{"formula": "the reaction SiH3CH3* → CH3* + SiH3* on Si-terminated NbSi2(10-12)", "xc": "RPBE//rev-vdW-DF2", "remark": "not checked against measurements", "reaction energy relative to isolated adsorbed species, without coadsorbate interactions [eV]": -0.29}
{"formula": "*AlCl → *Al + *Cl on the mixed Al/Ni-terminated NiAl(110) surface", "xc": "r2SCAN+rVV10//rev-vdW-DF2", "remark": "this method puts whole depositions too far uphill", "reaction energy relative to isolated adsorbed species, without coadsorbate interactions [eV]": 1.20}
{"formula": "Mo(110) with a terrace Br coverage of 0.9 nm⁻²", "case": "etch step *MoBr3 + *Br → MoBr4(g) (the Mo is an adatom, and takes Br from the terrace), 1.12 nm² cell", "xc": "rev-vdW-DF2//r2SCAN+rVV10", "remark": "not checked against measurements; the initial surface has a lower form", "E_rxn to the adsorbed product (lowest-energy configuration found) [eV]": 0.16}
{"formula": "CH3CHO* → CH2CHO* + H* on Ru(0001)", "xc": "r2SCAN+rVV10//rev-vdW-DF2", "remark": "not checked against measurements", "reaction energy relative to isolated adsorbed species, without coadsorbate interactions [eV]": -0.63}
{"formula": "amorphous TiO2 with 4.1 OH per nm²", "case": "reaction Ru(tmm)(CO)3 → Ru(tmm)(CO)2* + CO (Ru(tmm)(CO)3 = tricarbonyl(trimethylenemethane)ruthenium) at a full inhibitor layer of ethanol (bound by EtOH + OH* → C2H5O* + H2O; 4.1 per nm²), less one molecule per cell,, 1.46 nm² cell", "xc": "ωB97M-V//r2SCAN+rVV10", "remark": "not checked against measurements; one patch of a glass that a learned potential made", "adsorbed-product state energy with respect to the isolated reactants [eV]": 0.51, "E(separated products) − E(separated reactants) [eV]": 0.79}
{"formula": "Si(111) with every top Si atom bearing a single H", "case": "etch step (*Si)GeHF2 → *SiF + GeHF(g) (GeHF leaving), 1.15 nm² cell", "xc": "ωB97M-V//r2SCAN+rVV10 with a CCSD(T) cluster correction", "remark": "r2SCAN+rVV10 missed its lab check on desorption", "energy change of reaction through to fully separated products [eV]": 1.09}
{"formula": "SiH3I(a) → SiH3(a) + I(a) on Ti5Si3(0001)-Si/Ti", "xc": "optB88-vdW//rev-vdW-DF2", "remark": "not checked against measurements; the program warned about an electronic state; an adsorbate has partly split", "reaction energy relative to isolated adsorbed species, without coadsorbate interactions [eV]": -1.49}
{"formula": "hydroxylated rutile SnO2(110) with 4.7 terminal and 4.7 bridging OH groups per nm²", "case": "reaction O-H* + (O)2Sn(NMe2)2* → (O)3Sn(NMe2)* + HNMe2 (later ligand exchange; following O-H* + Sn(NMe2)4 → O-Sn(NMe2)3* + HNMe2 and then O-H* + O-Sn(NMe2)3* → (O)2Sn(NMe2)2* + HNMe2; the grafted Sn is bonded to two O of the surface), 1.29 nm² cell", "xc": "r2SCAN+rVV10", "remark": "not checked against measurements; charge probably enters the slab's conduction band, so it's sensitive to the k-mesh and method; sensitive to the slab's thickness; the proton has already passed before the step; the starting fragment isn't quite the equation's", "reaction energy to the adsorbed products, before desorption [eV]": 1.47, "ΔE_des of the gaseous product [eV]": 0.52}
{"formula": "the reaction NH3* → NH2* + H* on Rh(111)", "xc": "RPBE//rev-vdW-DF2", "remark": "not checked against measurements", "reaction energy relative to isolated adsorbed species, without coadsorbate interactions [eV]": 0.29}
{"formula": "bare (111) face of copper", "case": "reaction [C6H5S]* + HfCl4 → Cl* + [C6H5S]HfCl3 at a full inhibitor layer of benzenethiol (bound by PhSH → C6H5S* + ½ H2; 5.4 per nm²), 1.48 nm² cell", "xc": "rev-vdW-DF2//r2SCAN+rVV10", "remark": "not checked against measurements", "adsorbed-product state energy with respect to the isolated reactants [eV]": 0.36, "E(separated products) − E(separated reactants) [eV]": 0.86}
{"formula": "the reaction Mo(NH3)(Cp)* → Mo(NH3)* + (Cp)* on Mo/N-terminated β-Mo2N(001)", "xc": "optB88-vdW//rev-vdW-DF2", "remark": "this method puts whole depositions too far uphill", "reaction energy relative to isolated adsorbed species, without coadsorbate interactions [eV]": 0.04}
{"formula": "non-crystalline Si3N4 with 4.3 surface NH2 and 4.3 surface NH per square nanometer", "case": "reaction NH2* + FC6H4NH2 → C6H5FN* + NH3, 1.16 nm² cell", "xc": "r2SCAN+rVV10", "remark": "not checked against measurements; its edge-sharing tetrahedra may be unusually reactive; one patch of a glass that a learned potential made; the slab has a lower form", "adsorbed-product state energy with respect to the isolated reactants [eV]": -0.78, "E(separated products) − E(separated reactants) [eV]": -0.26, "gaseous product desorption energy [eV]": 0.52}
{"formula": "non-crystalline Ta2O5 with 4.7 surface OH groups per square nanometer", "case": "reaction O-H* + MoO2Cl2 → O-MoO2Cl* + HCl at a full inhibitor layer of bis(dimethylamino)dimethylsilane (bound by SiMe2(NMe2)2 + H* → SiC4H12N* + C2H7N; 3.1 per nm²), 1.27 nm² cell", "xc": "r2SCAN+rVV10", "remark": "not checked against measurements; one patch of a glass that a learned potential made; the slab has a lower form", "adsorbed-product state energy with respect to the isolated reactants [eV]": 0.39}
{"formula": "reaction WH2(Cp)* → WH2* + (Cp)* on W(110)", "xc": "rev-vdW-DF2", "remark": "this method puts whole depositions too far uphill", "reaction energy relative to isolated adsorbed species, without coadsorbate interactions [eV]": 0.01}
{"formula": "fragmentation (CH3)2NNH2(a) → N(CH3)2(a) + NH2(a) on (10-11)-oriented ε-TaN with nitrogen termination", "xc": "RPBE//rev-vdW-DF2", "remark": "not checked against measurements", "reaction energy relative to isolated adsorbed species, without coadsorbate interactions [eV]": -3.34}
{"formula": "SiCl* dissociation to Cl* and Si* on CoSi(100) with mixed Co/Si termination", "xc": "rev-vdW-DF2", "remark": "not checked against measurements", "reaction energy relative to isolated adsorbed species, without coadsorbate interactions [eV]": 0.03}